{"compound": "an O vacancy holding one H in amorphous In-Ga-Zn oxide (In:Ga:Zn = 1:3:6)", "system": "mean over sites, Fermi level at the conduction band minimum, against ½O2 and ½H2", "method": "HSE", "remark": "a learned potential made the glass; not checked against measurements", "formation energy of the defect in the +1 charge state [eV]": 3.39}
{"compound": "reaction Ti(N(CH3)2)3(Cp)* → Ti(CH3NCH2)(N(CH3)2)2(Cp)* + H* on Si-terminated TiSi(210) (axes b < c < a)", "method": "rev-vdW-DF2", "length of the breaking C-H bond in the transition state [Å]": 1.72, "imaginary frequency of the transition state (magnitude, rigid slab) [cm^-1]": 616, "transition-state net Bader charge of the adsorbate [e]": -0.43, "zero-point energy correction to the forward activation energy [eV]": -0.12}
{"compound": "Ga-doped rocksalt Al₀.₇₅Sc₀.₂₅N with 50% of the cation sites substituted", "system": "fully relaxed, single Ga₂₄Sc₁₂Al₁₂N₄₈ SQS", "method": "HSE06 on r2SCAN+rVV10 geometries", "remark": "the same calculation in r2SCAN+rVV10 missed its lab check", "relative energy with respect to the wurtzite phase [meV per formula unit]": 425.4}
{"compound": "P_Ni in δ-Ni₂Si(100) (Ni-terminated, 3.8 Å below the surface)", "system": "indexed with b < a < c, P off-site after relaxation", "method": "BEEF-vdW on rescaled rev-vdW-DF2 geometries", "remark": "the same calculation in rev-vdW-DF2 missed its lab check on pure metals; the clean slab may be magnetic", "E_sub (P from PH₃(g) − 3/2 H₂(g), Ni to FM bulk Ni) [eV]": 0.84}
{"compound": "adsorbate-free Mo(110)", "system": "surface Mo atom (bonded to H and 10 Mo, and to C and Ga of the adsorbate; 0.1 Å above the adsorbate-free surface's top heavy atom; one of 2 alike) beside intact adsorbed GaEt3, coverage = 0.89/nm2", "method": "r2SCAN+rVV10", "remark": "at best metastable, as a reacted form is lower", "bonded Mo–H distance [Å]": 2.08, "shortest Mo–Mo bond length [Å]": 2.71, "d_max(Mo–Mo) [Å]": 3.18, "Mo–C bond length to the adsorbate [Å]": 2.60, "Mo–Ga bond length to the adsorbate [Å]": 2.69}
{"compound": "Fe substituting for Ga, with H added, near the a-Al₂O₃/a-InGaZnO₄ interface", "system": "2.3 Å deep in a-InGaZnO₄, measured from interface 1", "method": "r²SCAN", "remark": "one site in one model; one charge is only metastable; the same calculation in HSE06 missed its lab check", "+1/0 CTL referenced to the VBM of amorphous InGaZnO₄ [eV]": 2.87}
{"compound": "non-crystalline In–Ga–Zn oxide with [In]:[Ga]:[Zn] = 2:1:2", "system": "O atom (bonded to 4 In at 2.11 to 2.46 Å), quenched structure 2, no defects", "method": "r²SCAN", "remark": "such values missed their lab check; a learned potential made the glass", "¹⁷O C_Q [MHz]": -2.47, "electric-field-gradient (EFG) asymmetry η": 0.35}
{"compound": "amorphous HfO₂ (6.7 F nm⁻²)", "system": "ligand transfer F* + Al(C2H5)3 → C2H5* + AlF(C2H5)2, which hands C2H5 to a top Hf atom (originally bonded to 5 F and 1 O), 1.19 nm^2 surface supercell", "method": "RPBE//r2SCAN+rVV10", "remark": "not checked against measurements; one patch of a glass that a learned potential made; the surface is metastable, as it has a lower form", "adsorption energy before reaction (negative if bound) [eV]": 0.12, "reaction energy at infinite separation of both reactants and products [eV]": 0.27, "energy of the adsorbed product state with respect to the separated reactants [eV]": -0.24, "desorption energy of the volatile product [eV]": 0.51}
{"compound": "single gas-phase pair of neutral Sb and Bi atoms", "system": "energies in the center-of-mass system, collision at zero impact parameter, lowest state found", "method": "scalar-relativistic PBE0", "remark": "not checked against measurements", "distance of closest approach at 300 eV [Å]": 1.050, "distance of closest approach at 1000 eV [Å]": 0.787, "distance of closest approach at 3000 eV [Å]": 0.576}
{"compound": "gas-phase reaction Rh(acac)(cod) → Rh(acac) + cod", "system": "acac: acetylacetonato, cod: 1,5-cyclooctadiene", "method": "ωB97M(2)//PBE0-D3(BJ)", "remark": "not checked against measurements; a ground state's spin is unsure", "bond dissociation enthalpy, ΔH_298 [kJ mol⁻¹]": 401.9}
{"compound": "cubic indium oxide", "system": "Oᵢ, charge 0, atom: O with 1 O at 1.50 Å and 2 In at 2.09 to 2.16 Å, part of the defect", "method": "HSE06 ΔSCF on r2SCAN geometries", "remark": "such values missed their lab check", "O 1s BE shift vs. pristine crystal [eV]": 1.81}
{"compound": "freestanding Hf₀.₅Zr₀.₅O₂ membrane with (112) faces and 8 cation layers, derived from the tetragonal P42/nmc polymorph", "system": "orientation given in the axes of a 3.6 × 3.6 × 5.2 Å cell, Hf planes alternating with Zr planes, 2 H₂O per surface, in-plane cell area 37 Å²", "method": "one-shot HSE06 on r2SCAN+rVV10 orbitals and geometries", "remark": "not checked against measurements; it may have no barrier to the lower form; sensitive to the arrangement of H; only metastable; the k-mesh can miss a band edge", "ionization energy averaged over both surfaces [eV]": 7.56, "E_vac − E_CBM averaged over both faces [eV]": 1.85, "theoretical energy gap (counting any surface states) [eV]": 5.71}
{"compound": "P21/c HfO₂ with 3.12% of the cations replaced by Sc and 3.12% by Ta", "system": "fully relaxed, single Hf₃₀ScTaO₆₄ SQS", "method": "r²SCAN", "remark": "not checked against measurements", "relative energy with respect to the ferroelectric Pca2_1 phase [meV per formula unit]": -62.2}
{"compound": "Ca-Zr co-doped wurtzite GaN with 8.33% Ca and 8.33% Zr on the cation sites", "system": "cell and ions relaxed to zero stress, one Ga₄₀Ca₄Zr₄N₄₈ SQS cell, single ferroelectric domain", "method": "r2SCAN+rVV10", "remark": "this method missed its lab check", "piezoelectric coefficient d33 [pm/V]": 5.7, "piezoelectric coefficient d31 [pm/V]": -2.6, "piezoelectric coefficient d15 [pm/V]": -4.2, "d33,f of a substrate-clamped film along the c axis [pm/V]": 3.84}
{"compound": "initially bare Al(110), after adsorbing 17.8 O per nm²", "system": "removal of one surface atom as AlO(g), 0.90 nm² cell", "method": "r2SCAN+rVV10", "remark": "not checked against measurements; a rebuilt layer, which a real surface needn't reach; an upper bound", "E_removal (easiest site found, any ligands from the surface) [eV]": 7.34}
{"compound": "wurtzite AlN doped with 16.7% In on the cation sites, with the dopants aligned in continuous columns along the c axis", "system": "Al₄₀In₈N₄₈ cell at zero stress, most favorable ferroelectric switching path found without constraints in 48 formula units", "method": "r²SCAN", "remark": "not checked against measurements", "polarization switching barrier [meV per formula unit]": 95.5}
{"compound": "H-terminated GaN(0001) apart from the reaction site", "system": "reaction GaCl(g) + NH2* → NH(GaHCl)* (insertion in a surface bond) at a surface Ga atom, 3/4 ML H, with an H-terminated Ga neighbour, 1.05 nm² supercell", "method": "r2SCAN+rVV10", "remark": "the surface rearranged as it relaxed", "transition-state interatomic distance of the Ga–N bond made in the reaction [Å]": 1.90, "transition-state interatomic distance of the Ga–H bond made in the reaction [Å]": 1.71, "transition-state interatomic distance of the N–H bond broken in the reaction [Å]": 1.56, "lower bound on the imaginary frequency of the transition state [cm^-1]": 1400}
{"compound": "gaseous BCl2(NSi2H6)⁺", "system": "doublet, cation of: dichloro(disilylamino)borane", "method": "ωB97X-D3(BJ)", "ZPE correction [eV]": 1.719}
{"compound": "one I atom replacing one Al atom 1.1 Å under the Al-terminated (110) face of Al₃Ta", "system": "I displaced from the lattice site after relaxation", "method": "RPBE on rescaled rev-vdW-DF2 geometries", "remark": "the same calculation in rev-vdW-DF2 missed its lab check on pure metals; metastable, as the impurity lies lower away from the site", "formation energy of substitutional I on the Al site relative to HI(g) − 1/2 H₂(g) and Al(s) [eV]": 2.20, "E_seg (vs. equivalent site 4.0 Å deep, negative when this site is preferred) [eV]": -2.84}
{"compound": "gas-phase dissociative ionization e⁻ + V(O)Me → VMe + O⁺ + 2 e⁻", "method": "r2SCAN-D4//ωB97X-D3(BJ)", "remark": "not checked against measurements", "thermochemical onset at 0 K [eV]": 20.27}
{"compound": "the gas-phase ion-pair formation e⁻ + SiH3(CH2SiMe3) → SiH3⁻ + CH2SiMe3⁺ (rearranged) + e⁻", "method": "r2SCAN-D4//ωB97X-D3(BJ)", "remark": "not checked against measurements", "thermochemical onset at 0 K [eV]": 8.73}
{"compound": "gallium phosphide", "system": "Siᵢ, Δμi = 0 for all elements, relative to the elemental phases", "method": "HSE", "remark": "a lower state may be missing; not checked against measurements", "formation energy with the Fermi level at midgap [eV]": 4.72, "ground-state defect charge for EF − EV = Eg/2 [e]": 2, "defect formation energy ΔHD,q (q = +2, EF = EV) [eV]": 2.46}
{"compound": "In2O3 (Ia-3) with W on 3.12% of the In sites (9.5×10²⁰ cm⁻³)", "system": "periodic array of neutral dopants, site beside 6 O, at the undoped r2SCAN lattice, site symmetry 2, no spin-orbit coupling", "method": "LAK on r2SCAN geometries", "remark": "not checked against measurements; another form is close in energy, and other methods may prefer it", "EF − EC (undoped host with the same number of electrons in jellium) [eV]": 1.174}
{"compound": "a 6-atom Ir cluster on Ag(111)", "system": "lowest heaped or upright form", "method": "r2SCAN+rVV10", "closest Ir···Ir contact within the cluster [Å]": 2.34, "shortest interatomic distance to Ag in the surface [Å]": 2.70, "Bader net charge on the supported cluster (positive = electron-deficient) [e]": -0.37, "Σm_Hirshfeld over the cluster atoms (spin only) [μ_B]": 3.2, "metal–support adhesion energy of the whole cluster, with the free cluster held in its adsorbed shape (positive if bound) [eV]": 8.10}